Simulation summary

| Formula | System | Functional | Remark | Result |
|---|---|---|---|---|
| amorphous HfO2 surface with an OH density of 6.7 nm⁻² | reaction O-H* + Hf(NMe2)4 → O-Hf(NMe2)3* + HNMe2 (Hf(NMe2)4 = tetrakis(dimethylamido)hafnium) at a full inhibitor layer of 1,3-dimethylimidazol-2-ylidene (bound by IMe + H* → C5H9N2*; 0.8 per nm²), surface cell area 1.19 nm² | ωB97M-V//r²SCAN+rVV10 | not checked against measurements; crowded by its periodic images; one patch of a glass that a learned potential made | Ea from the adsorbed state 0.27 eV |
| amorphous InGaZnO4 (cooled at 270 K/ps) | Ga atom (neighbours O at 1.89, 1.92, 1.95 and 2.01 Å; H at 1.67 Å; nearest metal Ga at 3.00 Å; 1.67 Å from the defect) at interstitial H (charge -1; as H on metal; nearest metals Ga at 1.7 Å, Zn at 1.8 Å, Zn at 2.6 Å, In at 3.0 Å and Ga at 3.1 Å) | r²SCAN ΔSCF | not checked against measurements; a learned potential made the glass; usually not the lowest form at this charge; without the cell's charged background, about 0.2 eV higher per unit of positive charge | XPS chemical shift ΔEb of the Ga 2p level relative to its mean in the defect-free film -0.26 eV |